DFT results

RhAl (space group Pm-3m, no. 221), glide on (110) with slip vector 1/2[1-11], 2% in-plane biaxial compression
functional: LDA on r2SCAN geometries
remark: not checked against measurements
fault energy after the whole slip (relaxed only along the normal): 1187 mJ/m²